DFT results

According to r2SCAN+U, orthorhombic Ni2PaTeO8 in Cmmm has a mean atoms-in-molecules (AIM) basin volume for Ni of 8.8 Å3, a mean atoms-in-molecules (AIM) basin volume for Pa of 15.6 Å3, a mean atoms-in-molecules (AIM) basin volume for Te of 8.5 Å3 and a mean atoms-in-molecules (AIM) basin volume for O of 12.2 Å3.

At the r2SCAN+U+rVV10 level, triclinic RbTl2TiBr6 in P-1 shows a V_zz(Ti) of 8.43 ×10²¹ V/m², a (V_xx − V_yy)/V_zz at the Ti site of 0.21, an abs(C_Q) for Ti of 50.4 MHz and a highest pure quadrupole resonance frequency of titanium of 10.7 MHz.

At the hybrid DFT (HSE06) level, Cs5AuBr4 in I4/mmm shows a calculated minimum direct band gap of 3.23 eV, a bandgap calculated with spin–orbit coupling (SOC) of 3.18 eV and a calculated smallest same-k valence-to-conduction gap with SOC of 3.18 eV.

At the r2SCAN+rVV10 level, monoclinic MnVTe4 in P2/m shows a Mn-3d N(E_F) per eV per Mn atom of 0.16, a V-3d N(E_F) per eV per V atom of 0.62, a Te-5s N(E_F) per eV per Te atom of 0.007 and a Te-5p N(E_F) per eV per Te atom of 0.29.

At the DFT (r2SCAN) level, orthorhombic HfCu7Al5 in Imm2 shows a first-neighbor distance r(Cu–Cu) of 2.43 Å, a closest Cu–Al contact distance of 2.47 Å and a closest Hf–Al contact distance of 2.87 Å.

According to DFT (r2SCAN), rhombohedral Sc4Ni2Ru in R-3m has an elastic stiffness constant C11 of 161 GPa, an elastic stiffness constant C12 of 64.7 GPa, an elastic stiffness constant C13 of 72.7 GPa, an elastic stiffness constant C33 of 132 GPa, an elastic stiffness constant C44 of 60.6 GPa and an elastic stiffness constant C14 of 22.5 GPa.

According to DFT (r2SCAN), tetragonal La2Zn7Ga in P-4m2 has a mean atoms-in-molecules (AIM) basin volume for La of 23.0 Å3, a mean atoms-in-molecules (AIM) basin volume for Zn of 18.3 Å3 and a mean atoms-in-molecules (AIM) basin volume for Ga of 19.9 Å3.

At the DFT (r2SCAN) level, Y7Zn in P4/mmm shows a net spin moment of 0.0 μ_B/atom.